Calculated properties

- Bi1 O2 (C2/c, monoclinic), temperature: 300, grain: 50: r2SCAN+rVV10 lattice thermal conductivity in its best direction at 300 K by the Boltzmann equation in r2SCAN 6.41 W/(m K), mean lattice thermal conductivity with one isotope of each element at 300 K by the Boltzmann equation in r2SCAN 4.88 W/(m K), share of the heat-carrying phonons' scattering that is by four-phonon collisions at 300 K by the Boltzmann equation in r2SCAN 8.9 %, free path beyond which half of the heat is carried at 300 K by the Boltzmann equation in r2SCAN 19.4 nm, lattice thermal conductivity along a at 300 K by the Boltzmann equation in r2SCAN 5.57 W/(m K), lattice thermal conductivity along b at 300 K by the Boltzmann equation in r2SCAN 4.29 W/(m K)
- Cu3VSeS3 (Cmc21): r2SCAN+rVV10 lattice thermal conductivity in its best direction at 300 K by the Boltzmann equation in r2SCAN 9.56 W/(m K), share of the lattice thermal conductivity in r2SCAN with dispersion forces at 300 K that is left in grains of 50 nm 32 %
- ordered Na<sub>3</sub>BiMgHg<sub>0.5</sub>Cd<sub>0.5</sub>O<sub>6</sub> (P2, monoclinic), temperature: 300: r2SCAN meta-GGA lattice thermal conductivity in its best direction at 300 K by the Boltzmann equation in r2SCAN 2.79 W/(m K), mean lattice thermal conductivity with one isotope of each element at 300 K by the Boltzmann equation in r2SCAN 2.50 W/(m K), share of the heat-carrying phonons' scattering that is by four-phonon collisions at 300 K by the Boltzmann equation in r2SCAN 6.1 %, free path beyond which half of the heat is carried at 300 K by the Boltzmann equation in r2SCAN 24.8 nm, lattice thermal conductivity along a at 300 K by the Boltzmann equation in r2SCAN 2.78 W/(m K), lattice thermal conductivity along b at 300 K by the Boltzmann equation in r2SCAN 2.70 W/(m K)
- Ga4 N4 O1 Zn1 (P3m1, trigonal): r2SCAN meta-GGA lattice thermal conductivity in its best direction at 300 K by the Boltzmann equation in r2SCAN 83.72 W/(m K)
- La1 O6 Sb1 Si1 (P6<sub>3</sub>22, hexagonal), temperature: 300: r2SCAN meta-GGA lattice thermal conductivity in its best direction at 300 K by the Boltzmann equation in r2SCAN 11.51 W/(m K), mean lattice thermal conductivity with one isotope of each element at 300 K by the Boltzmann equation in r2SCAN 11.13 W/(m K), share of the heat-carrying phonons' scattering that is by four-phonon collisions at 300 K by the Boltzmann equation in r2SCAN 2.6 %, free path beyond which half of the heat is carried at 300 K by the Boltzmann equation in r2SCAN 50.8 nm, lattice thermal conductivity along a at 300 K by the Boltzmann equation in r2SCAN 11.51 W/(m K), lattice thermal conductivity along b at 300 K by the Boltzmann equation in r2SCAN 11.51 W/(m K)
- Be15 O16 Zn1 (P3m1, trigonal), temperature: 300: r2SCAN meta-GGA lattice thermal conductivity in its best direction at 300 K by the Boltzmann equation in r2SCAN 64.89 W/(m K), mean lattice thermal conductivity with one isotope of each element at 300 K by the Boltzmann equation in r2SCAN 62.40 W/(m K), share of the heat-carrying phonons' scattering that is by four-phonon collisions at 300 K by the Boltzmann equation in r2SCAN 3.4 %, free path beyond which half of the heat is carried at 300 K by the Boltzmann equation in r2SCAN 57.0 nm, lattice thermal conductivity along a at 300 K by the Boltzmann equation in r2SCAN 64.89 W/(m K), lattice thermal conductivity along b at 300 K by the Boltzmann equation in r2SCAN 64.89 W/(m K)
- Ba1 Ge1 O3 (P6<sub>3</sub>cm, hexagonal), temperature: 300: r2SCAN meta-GGA lattice thermal conductivity in its best direction at 300 K by the Boltzmann equation in r2SCAN 14.74 W/(m K), share of the heat-carrying phonons' scattering that is by four-phonon collisions at 300 K by the Boltzmann equation in r2SCAN 9.3 %, free path beyond which half of the heat is carried at 300 K by the Boltzmann equation in r2SCAN 14.8 nm, lattice thermal conductivity along c at 300 K by the Boltzmann equation in r2SCAN 14.74 W/(m K)
- ordered MgSe<sub>0.2</sub>S<sub>0.8</sub> (R3m, rhombohedral), temperature: 300, grain: 20: r2SCAN meta-GGA lattice thermal conductivity in its best direction at 300 K by the Boltzmann equation in r2SCAN 23.41 W/(m K), mean lattice thermal conductivity with one isotope of each element at 300 K by the Boltzmann equation in r2SCAN 20.06 W/(m K), share of the heat-carrying phonons' scattering that is by four-phonon collisions at 300 K by the Boltzmann equation in r2SCAN 10.8 %, free path beyond which half of the heat is carried at 300 K by the Boltzmann equation in r2SCAN 49.1 nm, lattice thermal conductivity along a at 300 K by the Boltzmann equation in r2SCAN 23.41 W/(m K), lattice thermal conductivity along b at 300 K by the Boltzmann equation in r2SCAN 23.41 W/(m K)